Simulation summary

Q: What does r2SCAN+U and HSE06 give for RuNi2AgO6 (space group R3) (remark: signs depend on the cell's orientation)?
A: The piezoelectric strain coefficient (d11) is -2.6 pC/N, the piezoelectric strain coefficient (d14) is 0.3 pC/N, the piezoelectric strain coefficient (d15) is -3.1 pC/N, the piezoelectric strain coefficient (d22) is 1.7 pC/N, the piezoelectric strain coefficient (d31) is 0.4 pC/N and the piezoelectric strain coefficient (d33) is -3.9 pC/N.